## Ga2AlAs2P [F222]
SevenNet-0 (machine-learned potential) results
remark: doubtful: the cell and its end members may not have kept one structure
ΔE_mix vs. F222 Ga2AlAs3 and F222 Ga2AlP3: 30.04 meV/atom